Calculations on Cu3Ba2O5 (space group Immm, No. 71) with BEEF-vdW (remark: doubtful: it includes the strain energy of another functional's geometry) yield a formation energy from the elements of -1.5 eV per atom.

Calculations on Cu4Pt (space group I4/mmm, No. 139) with r2SCAN+SOC (remark: doubtful: it includes the strain energy of another functional's geometry) yield a formation energy from the elements of -0.1 eV per atom.

Calculations on tellurium at the selenium position (Te_Se) (site 1 of 2) in a sheet of Pt3S2Se4 (1 in 12) with PBEsol yield a calculated largest energy gap near the Fermi level of 1.271 eV and a calculated occupied-unoccupied gap of 1.271 eV.

Calculations on Nb12TiTa2 (space group I4/m, No. 87) with SevenNet-0 (machine-learned potential) yield a mean atomic volume of 18 Å³ per atom.

With PBEsol, we obtain for cadmium at the zinc position (Cd_Zn) (site 3 of 3) in SnZn5Ti2 (space group Pbam, No. 55) (1 in 20) a substitutional energy of 0.4 eV.

With PBEsol, we obtain for Fe3VSc4O12 (space group P-1, No. 2) a magnetic moment per atom of 0.1 μB per atom.

With r2SCAN+SOC, we obtain for the (10-10) surface of IrPd2Te6 (space group P-31m) (6.2 Å film) an E_vac − E_F of 5.0 eV.

Calculations on the (0 1 0) face of MnSnAgTe3 (space group P21/m, No. 11) (8.1 Å film) with r²SCAN yield a density of states within about 0.2 eV of the Fermi energy of 0.302 states/eV per atom, a spin polarization near E_F of 96.89 % and a maximum local spin moment of 4.013 μ_B.

With rVV10, we obtain for a neutral calcium self-interstitial (Ca_i) in SnCuCa (space group P31m, No. 157) (27-atom cell) a density of states within about 0.4 eV of the Fermi energy of 0.463 states/eV per atom.

Calculations on Sn5CdO6 (space group P1, No. 1) with rVV10 yield a calculated largest energy gap near the Fermi level of 0.397 eV and a calculated occupied-unoccupied gap of 0.397 eV.

Calculations on Mn substituting for Al in Nb2AlC MAX phase (space group P63/mmc) (1 in 8) with PBEsol+DMFT yield a maximum long-time d-shell magnetic moment in the paramagnetic phase of 3.640 μ_B and a largest instantaneous d-shell moment m_inst of 3.789 μ_B.

Calculations on bromine at the selenium position (Br_Se) (site 1 of 4) in TaZr2TiSe8 (space group C2/m, No. 12) (1 in 16) with MS1 (remark: doubtful: it includes the strain energy of another functional's geometry) yield a substitutional energy of -0.2 eV.

Calculations on Pt8W (space group I4/mmm, No. 139) with r²SCAN yield a mean atomic volume of 15 Å³ per atom.

With r2SCAN-L, we obtain for Zn3CaGe2 (space group C2/m, No. 12) a density of states within about 0.4 eV of the Fermi energy of 0.218 states/eV per atom.

With HSE12s, we obtain for HfZrGe2 (space group Pmc21) a density of states within about 0.4 eV of the Fermi energy of 0.238 states/eV per atom.

With optB88-vdW, we obtain for the (1 0 1) face of Ta4HfSi3 (space group I4/mcm, No. 140) (11.3 Å film) a calculated energy gap of 0.0 eV.